Simulation summary

L12 Zr₃Al(100)
functional: r2SCAN
remark: on the Zr side of (100), next to Zr
energy of H2's fragments side by side in r2SCAN: -2.04 eV

Dy₃S₂(011̄5) (R3̄m)
functional: r2SCAN
remark: on (01−15), next to Dy
energy of H2's fragments side by side in r2SCAN: -2.14 eV